Calculated properties

DFT-r2SCAN gives LaRh2Ga [Pmmn] a minimum rhodium–gallium bond distance d_min of 2.52 Å and a minimum lanthanum–rhodium bond distance d_min of 2.96 Å.

DFT-r2SCAN predicts that La3Pd2Pt7 [R-3m] has an elastic tensor component C11 of 255 GPa, an elastic tensor component C12 of 135 GPa, an elastic tensor component C13 of 107 GPa, an elastic tensor component C33 of 240 GPa, an elastic tensor component C44 of 40.5 GPa and an elastic tensor component C14 of 7.8 GPa.

DFT-r2SCAN gives BaAu3Si [R3m] a Bader partial charge averaged over Ba sites of 1.40 e, a Bader partial charge averaged over Au sites of -0.78 e and a Bader partial charge averaged over Si sites of 0.95 e.

DFT-r2SCAN predicts that Y2RhGe2 [P4/mbm] has a ρλ figure of merit along the worst transport axis of 22.2 ×10⁻¹⁶ Ω m².

DFT-r2SCAN predicts that Ti2Pd2Zn [P4/mbm] has a minimum titanium–palladium bond distance d_min of 2.54 Å and a minimum palladium–zinc bond distance d_min of 2.82 Å.

r2SCAN+U predicts that Ca2VO4 [Pbam] has an electron effective mass of 9.40 m_0.

r2SCAN+rVV10 gives CuTaNbS4 [P3m1] an unscreened Drude plasma energy of 2.47 eV, a smallest principal Drude plasma energy ħω_p of 0.40 eV, a lowest plasmon frequency of 0.87 eV, an extent of the optically clear region above the plasmon energy of 0.82 eV, a fraction of incident sunlight absorbed by an opaque specimen of 66 % and a visible transmittance T_vis at a film thickness of 10 nm of 44 %.

r2SCAN+rVV10 gives Cs5Pb2S4 [C2/m] an ε_2 at 0.5 eV excluding the intraband (Drude) term of 0.00, an ε_2 at 0.75 eV excluding the intraband (Drude) term of 0.02, an ε_2 at 1 eV excluding the intraband (Drude) term of 0.17, an ε_2 at 1.25 eV excluding the intraband (Drude) term of 0.43, an ε_2 at 1.5 eV excluding the intraband (Drude) term of 1.9 and an ε_2 at 2 eV excluding the intraband (Drude) term of 1.9.

DFT-r2SCAN predicts that Pb3Si2O7 [R-3c] has an elastic tensor component C11 of 33.2 GPa, an elastic tensor component C12 of 13.3 GPa, an elastic tensor component C13 of 33.0 GPa, an elastic tensor component C33 of 113 GPa, an elastic tensor component C44 of 20.6 GPa and an elastic tensor component C14 of -5.8 GPa.

r2SCAN+rVV10 gives K3GaTe3 [P21/c] a conduction-band effective mass along b of 0.60 m_0, a m_e* (8° from c*) of 0.88 m_0 and an electron effective mass along a direction 8° from [100] of 1.9 m_0.

DFT-r2SCAN gives SrCaPd [P21/c] an elastic tensor component C44 of 15.3 GPa, an elastic tensor component C55 of 17.2 GPa, an elastic tensor component C66 of 15.3 GPa, an elastic tensor component C15 of -2.6 GPa, an elastic tensor component C25 of -3.3 GPa and an elastic tensor component C35 of 0.2 GPa.

r2SCAN+rVV10 gives Ga2TeSe4 [I4/m] an electron DOS effective mass of 0.73 m_0, an effective density of states at the conduction band edge at 300 K of 1.6e+19 cm⁻³, an energy of the next conduction band above the lowest one of 0.64 eV, an effective mass of holes of 1.0 m_0, a m_h* (DOS) of 1.7 m_0 and an effective valence band density of states (300 K) of 5.6e+19 cm⁻³.

r2SCAN+rVV10 gives Co3PdSe8 [C2/m] a Bader partial charge averaged over Co sites of 0.54 e, a Bader partial charge averaged over Pd sites of 0.25 e and a Bader partial charge averaged over Se sites of -0.23 e.

DFT-HSE06 gives K3NpPu2O9 [P-3m1] a calculated minimum direct band gap of 2.33 eV.

r2SCAN+rVV10 predicts that CuAu2GeTe4 [I-4] has an absorption cross section per unit volume of a small sphere in water from 400 to 700 nm of 13 μm²/μm³ and an absorption cross section per unit volume of a small sphere in water from 700 to 1350 nm of 11 μm²/μm³.

DFT-r2SCAN predicts that LaCoAg [C2/m] has a Co quadrupolar coupling constant C_Q (absolute value) of 50.6 MHz, a highest nuclear quadrupole resonance frequency of cobalt of 10.4 MHz, an Ag-site V_zz of -9.94 ×10²¹ V/m² and an asymmetry parameter of the electric field gradient at Ag of 0.50.